We ran r2SCAN ΔSCF on r2SCAN+rVV10 geometries on a surface O atom (bonded to Si, and to Al of the adsorbate; 1.8 Å below the adsorbate-free surface's top heavy atom) beside reacted AlMe2(OiPr) (inserted into a surface Si-O bond) on dried amorphous SiO2 substrate with exposed, strained silicon sites and 1.4 × 10¹⁴ free OH groups per cm² (adsorbed at an areal density of 0.69/nm²) (remark: its lab check passed, but had no case like this; one small patch, and a learned potential made the glass; the surface is metastable, as it has a lower form; other products may be lower) and found that its O 1s XPS peak position on a binding-energy scale zeroed at the adsorbate-free surface's vacuum level and calibrated with one measured line is 536.69 eV, its O 1s binding energy shift relative to the substrate peak is -1.48 eV, its initial-state contribution to the O 1s core-level shift relative to the substrate peak is -1.16 eV and its core-hole screening contribution to the O 1s BE shift relative to the substrate signal is -0.32 eV.